First-principles data

Ta$_2$SbO$_6$F [No. 74] was studied in G0W0@r2SCAN (with r2SCAN's spin-orbit coupling added), where its theoretical spin-orbit-corrected G0W0 minimum direct gap equals 3.58 eV and its theoretical energy of the minimum direct gap above E$_g$ in G₀W₀ with SO coupling equals 0.05 eV. Rh$_3$Cu [No. 139] was studied in r²SCAN, where its magnetic moment equals 0.00 μ_B/atom. Y$_5$HfN$_5$ [No. 12] was studied in r²SCAN, where its r2SCAN plasma frequency equals 3.89 eV, its line resistivity at 8 nm linewidth and 300 K (square cross-section, r2SCAN) equals 53.2 micro-ohm cm, its phonon contribution to the resistivity at 77 K (Ziman formula, r2SCAN meta-GGA) equals 3.04 micro-ohm cm, its Drude momentum relaxation time at T = 300 K calculated with r²SCAN equals 10.1 fs, its temperature coefficient of the phonon-limited resistivity at 300 K equals 0.431 % per K and its resistivity anisotropy ρ$_{max}$/ρ$_{min}$ (r2SCAN) equals 1.04. Al$_2$GeS [No. 33] was studied in r²SCAN, where its bulk elastic modulus equals 69 GPa.